Calculated properties

Formula  Space group  Case  Theory  Result
PbRu<sub>2</sub>Th<sub>2</sub>  Cmmm, no. 65  -  r²SCAN  width of the energy window where the principal components of Re ε differ in sign 0.00 eV; chroma C* 4; lightness index L* 79; a* (redness/greenness) 2; b* 3; lowest principal plasma energy 2.87 eV
Y5CuPb3  P63/mcm  -  r²SCAN  volume per atom 27 Å^3/atom
CaB<sub>2</sub>C<sub>2</sub>  I4/mcm, no. 140  -  a photodiode's simulation (drift-diffusion, with HSE06's gap and carriers and r2SCAN+rVV10's spectrum)  product of 3 dB bandwidth and QE 0.00 GHz; quantum efficiency η at λ = 850 nm 0.00 %
Y<sub>3</sub>C<sub>2</sub>  P-3m1, no. 164  -  r2SCAN+rVV10  mass density 4.60 g/cc; decomposition energy (negative if stable) 13 meV per atom; atomisation energy per atom 6.12 eV per atom; electronic density of states at the Fermi level N(E<sub>F</sub>) 0.35 per eV per atom
BeCu<sub>2</sub>GeTe<sub>4</sub>  I-4, no. 82  temperature: 300  Boltzmann equation in the hybrid HSE06  direction-averaged lattice thermal conductivity κ<sub>lat</sub> at 300 K from the HSE06 phonon BTE 9.84 W m-1 K-1; κ<sub>L</sub> along the lowest-κ direction at 300 K (HSE06, BTE) 9.81 W m-1 K-1; κ<sub>ph</sub> anisotropy ratio (max/min, 300 K, HSE06-BTE) 1.01; mode-averaged relative phonon linewidth ⟨Γ/ω⟩ (HSE06 + BTE, 300 K) 1.12 %; wave-like tunneling fraction of κ<sub>L</sub> at 300 K from the Boltzmann transport equation with HSE06 0.69 %
AgK<sub>5</sub>O<sub>2</sub>S  P4/mmm, no. 123  -  optB86b-vdW  volume per atom 27 Å^3/atom
Ti<sub>6</sub>CSe<sub>2</sub>  C2/m, no. 12  -  r2SCAN, from the optical spectrum  Drude plasma frequency 2.72 eV
In4Se3  Pnnm  -  G0W0@r2SCAN (with r2SCAN's spin-orbit coupling added)  calculated minimum direct band gap (G0W0+SOC) 0.78 eV; smallest vertical gap minus band gap by single-shot GW including spin-orbit effects 0.02 eV